r2SCAN+rVV10 gives a free-standing (100) slab of antipolar orthorhombic (Pbca) HfO<sub>2</sub> with 6 cation layers (indices referred to a 10.0 × 5.2 × 5.0 Å cell, 1 O adsorbed as peroxide per 26 Å² surface cell on each side) (remark: not checked against measurements) an effective coordination number (ECoN) of cation layer 1, counted from the surface (average of the two surfaces) of 6.0, an effective coordination number (ECoN) of cation layer 2, counted from the surface (average of the two surfaces) of 6.2 and an effective coordination number (ECoN) of cation layer 3, counted from the surface (average of the two surfaces) of 6.9.
r2SCAN+rVV10 predicts that a free-standing Hf<sub>0.5</sub>Zr<sub>0.5</sub>O<sub>2</sub> slab (parent phase: polar orthorhombic Pca21, orientation: (101), cation layers: 8) (polar axis c, Hf and Zr in alternate planes, with 1 × (O replaced by N on the positive face and O replaced by F on the negative face) per 37 Å² cell) (remark: not checked against measurements) has an effective coordination number (ECoN) of cation layer 1 from the positive polar face of 4.6, an effective coordination number (ECoN) of cation layer 2 from the positive polar face of 6.1, an effective coordination number (ECoN) of cation layer 3 from the positive polar face of 6.7, an effective coordination number (ECoN) of cation layer 4 from the positive polar face of 6.7, an effective coordination number (ECoN) of cation layer 5 from the positive polar face of 6.6 and an effective coordination number (ECoN) of cation layer 6 from the positive polar face of 6.7.